Computed values

According to spin-polarised G0W0 from r2SCAN, NiPdO3 (space group R-3) (start: r²SCAN) has a G0W0 quasiparticle energy of the lowest unoccupied d level measured from E$_C$ (r2SCAN start) of 0.00 eV.
At the spin-polarised G0W0 from r2SCAN level, rhombohedral potassium manganese fluoride KMn$_4$F$_{12}$ (space group R$\bar{3}$, #148) (start: r²SCAN) shows a G0W0 quasiparticle energy of the lowest unoccupied d level measured from E$_C$ (r2SCAN start) of 0.00 eV.